Computed values

At the r2SCAN level, tetragonal SrMgBiH (P4/nmm) shows a ΔHf of -0.7 eV atom⁻¹.
At the r2SCAN level, orthorhombic Ba2ZnSn3 (Fmmm) shows a ΔHf of -0.6 eV atom⁻¹.
At the r2SCAN+rVV10 level, monoclinic CdBeTe2 (Cm) shows a ΔHf of -0.5 eV atom⁻¹.
According to r2SCAN, hexagonal SrCoGa3 (P63/mmc) has a ΔHf of -0.3 eV atom⁻¹.
According to r2SCAN, Mg12Ag2Ga5 (C2/m) has a ΔHf of -0.1 eV atom⁻¹.
According to r2SCAN+rVV10, Cs3CdI5 (Pnma) has a ΔHf of -1.5 eV atom⁻¹.
At the r2SCAN level, tetragonal La2Au4ZnGa3 (P-4m2) shows a ΔHf of -0.7 eV atom⁻¹.
At the r2SCAN+rVV10 level, Mn2RhTe6 (P-31m) shows a ΔHf of -0.4 eV atom⁻¹.
At the r2SCAN+U level, trigonal KVMoF6 (P312) shows a ΔHf of -2.9 eV atom⁻¹.
According to r2SCAN+rVV10, orthorhombic RbTmMgTe3 (Cmcm) has a ΔHf of -1.4 eV atom⁻¹.
According to r2SCAN+U, rhombohedral Na3Sc3CrO8 (R-3m) has a ΔHf of -2.9 eV atom⁻¹.
At the r2SCAN level, AmCmZr2O7 (Imma) shows a ΔHf of -3.6 eV atom⁻¹.
At the r2SCAN level, YPt2Ga (P63/mmc) shows a ΔHf of -1.1 eV atom⁻¹.
According to r2SCAN, orthorhombic K2Ga2As2O7 (Imm2) has a ΔHf of -1.8 eV atom⁻¹.
According to r2SCAN, tetragonal YZn3Si (I4mm) has a ΔHf of -0.5 eV atom⁻¹.
At the r2SCAN level, MgSc6S8 (Fm-3m) shows a ΔHf of -2.1 eV atom⁻¹.